DFT results

ScSbO₄ (P2/c), (102) surface plane / band alignment in G0W0 (on r2SCAN's bands) / quasiparticle ionisation energy (IE) from G_0W_0 9.28 eV / EA (G0W0, most stable surface) 4.70 eV
Sr₂TeBr₂ (P3̄m1), (112̄0) surface plane / band alignment in G0W0 (on r2SCAN's bands) / quasiparticle ionisation energy (IE) from G_0W_0 6.39 eV / electron affinity χ at the G_0W_0 level 1.53 eV
GaGeAsO₆ (P312), (0001) surface plane / band alignment in G0W0 (on r2SCAN's bands) / quasiparticle ionisation energy (IE) from G_0W_0 10.57 eV / EA (G0W0, most stable surface) 6.08 eV
V₄Bi₂BaO₁₆ (P3̄), (0001) surface plane / band alignment in G0W0 (on r2SCAN's bands) / quasiparticle ionisation energy (IE) from G_0W_0 10.55 eV / EA (G0W0, most stable surface) 7.30 eV
SnGeO₂F₄ (P1̄), (101) surface plane / band alignment in G0W0 (on r2SCAN's bands) / quasiparticle ionisation energy (IE) from G_0W_0 11.44 eV / EA (G0W0, most stable surface) 6.21 eV
Sn₂Ho₂O₇ pyrochlore, (110) surface plane / band alignment in G0W0 (on r2SCAN's bands) (remark: 4f levels left out) / quasiparticle ionisation energy (IE) from G_0W_0 7.27 eV / EA (G0W0, most stable surface) 2.07 eV
AsSe2 (C2), (001) surface / band alignment in G0W0 (on r2SCAN's bands) / quasiparticle ionisation energy (IE) from G_0W_0 5.56 eV / electron affinity χ at the G_0W_0 level 4.33 eV / one-shot GW hole barrier ΔEv from CdTe for the most stable surface -0.73 eV / minimum carrier injection barrier from CdTe in G0W0 -0.73 eV / G0W0 conduction band offset relative to CdTe for the most stable surface 0.15 eV
ZnRb₆As₂Te (R3̄m), (0001) surface plane / band alignment in G0W0 (on r2SCAN's bands) / quasiparticle ionisation energy (IE) from G_0W_0 3.32 eV / EA (G0W0, most stable surface) 1.29 eV
GaAsO₄ (C222₁), (110) surface plane / band alignment in G0W0 (on r2SCAN's bands) (remark: about 0.4 eV more on a face of like energy) / quasiparticle ionisation energy (IE) from G_0W_0 10.90 eV / EA (G0W0, most stable surface) 4.19 eV
SnSe₂O₈ (P3̄), (0001) surface plane / band alignment in G0W0 (on r2SCAN's bands) / quasiparticle ionisation energy (IE) from G_0W_0 11.18 eV / electron affinity χ at the G_0W_0 level 6.08 eV
half-Heusler RhScTe, (110) surface plane / band alignment in G0W0 (on r2SCAN's bands) / quasiparticle ionisation energy (IE) from G_0W_0 3.90 eV
rutile GeO₂, (100) surface plane / band alignment in G0W0 (on r2SCAN's bands) / quasiparticle ionisation energy (IE) from G_0W_0 10.12 eV / EA (G0W0, most stable surface) 5.63 eV